Simulation summary

| compound | symmetry | case | experimental value | theory | remark | result |
|---|---|---|---|---|---|---|
| clean (111) surface of Au | - | reaction N2H4 → NH2* + NH2* (dissociative adsorption), 1.16 nm² simulation cell | - | RPBE//r²SCAN+rVV10 | not checked against measurements | pre-reaction adsorption energy, negative when bound -0.08 eV; E(product) − E(separated reactants) 1.49 eV; reaction energy relative to the separated reactants, product at the best site found 0.82 eV |
| 4H-SiC | P63mc | Si on C's site next to interstitial F, on the hexagonal site of C, net spin 1 μB at charge 0 and 0 μB at charge -1 | - | DD-r²SCAN | one charge is never the lowest (negative U) | configuration coordinate displacement ΔQ for the 0/-1 transition 1.55 amu^½ Å; largest atomic displacement between the 0 and -1 charge states 0.23 Å |
| the gas-phase dissociative ionization e⁻ + HfCp(NMe2)2 → HfCp(NMe2) + NMe2⁺ (rearranged) + 2 e⁻ | - | - | - | PBE0-D3(BJ)//ωB97X-D3(BJ) | not checked against measurements | 0 K thermochemical threshold energy 9.78 eV |
| gas-phase dissociation Ti(vinyl)(NMe2)3⁺ (rearranged) → Ti(vinyl)(NMe2)2 + NMe2⁺ (rearranged) | - | - | - | ωB97M-V//ωB97X-D3(BJ) | not checked against measurements | 0 K dissociation energy 1.99 eV |
| wet-etch step in which aqueous F⁻ breaks the Zr-O bond of the ZrO₂ cluster model Zr(OH)F₂-OZr(OH)₃ | - | 3 added explicit waters, c(etchant) = 1 mol/L, via initial addition of the new group to the metal | - | ωB97M-V/SMD//B3LYP-D4 | this method missed its lab check; includes the metal's uptake of water; the metal may hold too few waters; forms with a further bridge, which can be much lower, were left out | product-complex free energy at 25 °C, referenced to the free reactants -90.1 kJ mol⁻¹ |
| ruthenia | P4₂/mnm | S interstitial (Sᵢ), S₂ partial pressure of 1 bar, provided no compound precipitates | - | PBEsol on rescaled r²SCAN geometries | not checked against measurements; run without spin, though r2SCAN would give the crystal moments | log10 of the equilibrium concentration of dissolved S in atoms per host atom at 100 °C -47.0; log10 of the equilibrium concentration of dissolved S in atoms per host atom at 400 °C -28.5; log10 of the equilibrium concentration of dissolved S in atoms per host atom at 800 °C -20.0 |
| the reaction cyclo[CCCHCHCH]* → CHCHCHCC* on Al/Cu-terminated η2-CuAl(001) (axes b < c < a) | - | - | - | rev-vdW-DF2 | this method missed its lab check | forward barrier E_a,fwd, referenced to the adsorbed reactant 1.81 eV |
| monoclinic HfO2 | P21/c | La on Hf's site next to interstitial Li, charge +1, spin 1/2, about C1 symmetry, nucleus: O with 1 O at 2.13 Å and 4 Hf at 2.18 to 2.73 Å, with the most spin | - | DD-PBE0 on HSE06 geometries | - | a_iso(¹⁷O) -67.2 MHz; anisotropic part b of the ¹⁷O hyperfine interaction (A∥ = a_iso + 2b) -94.2 MHz; e²qQ/h for ¹⁷O -9.08 MHz; site spin magnetisation (Voronoi-cell integration) 0.579 electrons |
| Ta on Hf's site near the interface of monoclinic HfO2(001) on amorphous SiO2 | - | 1.0 Å into monoclinic HfO₂ from interface 2, site bonded to 7 O | - | HSE06 | one site in one model; this method missed its lab check | Fermi level above the monoclinic HfO₂ VBM at which charge states +1 and 0 have equal formation energy 4.86 eV; (+1/0) defect level below E_C of monoclinic HfO₂ 0.82 eV; ε(+1/0) − E_VBM, a-SiO₂ 5.47 eV; (+1/0) charge transition level below the CBM of amorphous SiO₂ 2.00 eV; Fermi level above the monoclinic HfO₂ VBM at which charge states 0 and -1 have equal formation energy 5.68 eV; (0/-1) defect level below E_C of monoclinic HfO₂ 0.00 eV |
| gaseous WF6(NHMe2) | - | name: (dimethylamine)hexafluorotungsten | - | binary-encounter-Bethe (BEB) theory on G0W0 levels//ωB97X-D3(BJ) | not checked against measurements | total electron-impact ionization cross section at 200 eV 17.0 Å²; total electron-impact ionization cross section at 500 eV 10.9 Å²; total electron-impact ionization cross section at 1000 eV 6.87 Å² |
| wurtzite (B4) ZnO with a bare (101̄0) surface | - | C atom (in C2H5; bonded to 2 H and C, and to Zn of the surface) of the adsorbed product of the step ZnEt2 → ZnEt* + Et*, adsorbed at an areal density of 0.75/nm² | - | HSE06 ΔSCF on r²SCAN+rVV10 geometries | its lab check passed, but had no case like this; the product may have lower forms | C 1s core ionization energy (relative to the vacuum level of the surface with no adsorbate, calibrated using one experimental peak) 288.16 eV |
| α-aluminum(III) oxide | - | La–vacancy defect pair (La_Al–Vac_O), total spin moment of 1 μB in the +1 charge state and 0 μB in the 0 charge state | - | HISS | such barriers missed their lab check, and real ones can be far lower | E_b,n (classical, CC diagram, q = +1 before capture) 1.24 eV; nonradiative electron capture barrier in the Marcus approximation, charge state +1 before capture 1.07 eV |
| α-cristobalite SiO2(101) with 4.9 single silanols per nm² | - | band of the O-H stretch of OH bonded to Si (one mode per cell) at the reacting site after the step O-Ru(C5H5)* + H2O → O-Ru(OH)* + CpH (earlier: RuCp2 binds at O-H and loses Cp as CpH), 1.6 nm² cell | - | r²SCAN+rVV10 | such values missed their lab check in r2SCAN+rVV10; the product may have lower forms | harmonic frequency 3803 1/cm; anharmonicity-corrected wavenumber (Morse model) 3617 1/cm; harmonic freq. (deuterated, H → D) 2769 1/cm |
| 2H-WS2 | P63/mmc | Cl on S's site next to interstitial H, 2H polytype, at the measured lattice, charge 0, Cs symmetry, local vibrational mode: the 5th highest of 6, mostly of atoms other than the defect's H, in a phonon gap | - | r2SCAN | - | fractional contribution to the mode kinetic energy from a Cl neighbour 1.85 Å away from the H of the defect 0.81 |
| amorphous In-Ga-Zn oxide (In:Ga:Zn = 1:4:1) | - | Ga atom (bonded to 4 O; to 5 O without the defect; 3.10 Å from the defect) at interstitial H (charge -1; as a hydroxyl; nearest metals Ga at 2.4 Å, Ga at 2.7 Å, In at 2.8 Å, In at 3.0 Å and Ga at 3.1 Å) | - | LAK on r²SCAN geometries | such values missed their lab check; a learned potential made the glass; metals trap two of the electrons, and in HSE06 such forms are almost never as stable as charge +1 | ⁷¹Ga C_Q 15.3 MHz |
| platinum(4 0 1) surface | Fm3̄m | vicinal to (100), no surface reconstruction | Pt (Fm-3m): work function 5.4 eV (approximate) | PBEsol | not checked against measurements | electron work function 5.58 eV |